DFT results

r²SCAN run on Ca3Cr2Si3O12 [Ia-3d, No. 230] finished: exothermicity of the reaction with ice = 0.00 eV per molecule, first-step gravimetric water uptake from ice, relative to the starting solid = 0.00 %
r2SCAN+U run on barium chromium oxide (BaCr2O4) [Pmmn, No. 59] finished: exothermicity of the reaction with ice = 0.30 eV per molecule